Computed values

[DFT (LDA)] orthorhombic PbRh2Y2Si in Imma (remark: doubtful: it includes the strain energy of another functional's geometry): E_mix (ref. YRhSi and YRhPb, both P4/nmm) = 62.23 meV atom⁻¹